Simulation summary

hybrid DFT (HSE06) predicts that Cu on a lattice site (Cu_Si) in Si-I (charge -2, spin 1/2, about Cs symmetry, nucleus: Si with 4 Si at 2.36 to 2.37 Å, 3.94 Å from the atom with the most spin, mean of 2 alike) (remark: the isotropic part lacks core polarization) has a ²⁹Si isotropic hyperfine coupling constant of -21.9 MHz and an anisotropic part b of the silicon-29 hyperfine interaction (where A∥ = a + 2b) of -3.54 MHz.